Calculated properties

crystal & space group & case & functional & remark & magnetic moment per atom [Bohr magnetons per atom] & experiment \\
\hline
CaMn₂SbBi & P3m1 & uniaxial [112̄0] strain of +1.6% & DFT-PBEsol & - & 0.00 & - \\
Ni & Im3̄m & - & DFT-PBE & - & 0.54 & Ni (bcc, Im-3m): saturation moment per atom 0.52 μB (film, grown on GaAs(100), thickness up to 3.5 nm) \\
HfCoIrSi₂ & Cmme & - & DFT (LDA) & - & 0.04 & - \\
CoIr & P4/nmm & P4/nmm order with 50% unlike pairs & DFT-PBE & - & 0.71 & - \\
PrN & Fm3̄m & - & DFT (LDA) & - & 1.00 & - \\
TiCrO₂Cl₂ & Pmm2 & - & vdW-DF-cx+U & - & 0.67 & - \\
Cr₂OSI₂ & Pmm2 & - & DFT-HSE06 & - & 1.00 & - \\
VTiO₄ & Cmmm & - & DFT-r2SCAN & - & 0.17 & - \\
Zr₃V₂S₂Se₈ & P3m1 & - & PBE+D3(BJ) & - & 0.14 & - \\
O'3-NaNiO2 & C2/m & - & DFT-HSE06 & not the ground state & 0.00 & - \\
RhCo & P-6m2 & +1.2% biaxial strain in the (10-10) plane & vdW-DF & - & 1.29 & - \\
V₄BiO₁₀ & C2/m & - & PBE+U & - & 0.20 & - \\
Ca₃YFeO₆ & R3̄c & - & DFT-r2SCAN & - & 0.00 & - \\
Mn2GaAlGe2 & P4mm & -2.4% biaxial strain in the (110) plane & DFT-r2SCAN & - & 0.74 & - \\
V₂O₂Te & I4₁md & at a pressure of 5 GPa & DFT-PBEsol & - & 0.12 & - \\
FeCo₃ & Pmm2 & (010) biaxial strain, ε∥ = -3%, ε⊥ = 0 & DFT-PBE & - & 1.80 & - \\
CrNiSe₂ & P3̄m1 & uniaxial [11̄00] strain of +0.8% & DFT-r2SCAN & - & 0.50 & - \\
WCoNi₂ & F4̄3m & constrained to the FeCoNi₂ lattice & DFT-PBEsol & - & 0.00 & - \\
Na₂NiAlF₇ & Imma & - & DFT-HSE06 & - & 0.18 & saturation moment per atom 0.00755 μB (spontaneous moment, extrapolated to 0 K, magnetisation) \\
Ba2CoSi2O7 & P-421m & +3% shear strain between [110] and [001] & DFT-PBEsol & - & 0.25 & - \\
Pb₂FeMoO₆ & C2/m & - & DFT-r2SCAN & - & 0.40 & - \\
ScBa₂Ni₃O₇ & Pmmm & at a pressure of 8 GPa & DFT-PBE & - & 0.13 & - \\
FePtPdNi & Pmm2 & - & DFT-PBEsol & - & 1.13 & - \\
ZnMnSeTe & R-3m & spins ferromagnetic & WC & - & 0.91 & - \\